Computed values

| compound | symmetry | case | functional | result |
|---|---|---|---|---|
| yttrium dioxymonocyanamide | P63/mmc | electrons in the conduction band | HSE06 + SOC | peak relaxation-time-normalized power factor at 600 K with S at least 100 μV K⁻¹ in absolute value 11 ×10¹⁰ W/(m K² s) |
| orthorhombic-I ZrO2 | Pbca | electrons | r2SCAN + SOC | max. power factor/τ (T = 900 K) 28 ×10¹⁰ W/(m K² s) |
| Bi2 Ge1 O5 | C2/c | electrons in the conduction band | r2SCAN + SOC | max. power factor/τ (T = 600 K) 11 ×10¹⁰ W/(m K² s); max. power factor/τ (T = 900 K) 13 ×10¹⁰ W/(m K² s) |